With DFT (PBE), we obtain for a neutral lithium-site vacancy (V$_{Li}$) in KLiHfN$_2$ (space group Pmm2) (supercell size: 30 atoms) a mean outward shift of the defect site's first shell of neighbours of 0.105 Å and a largest shift of a host atom of 0.112 Å.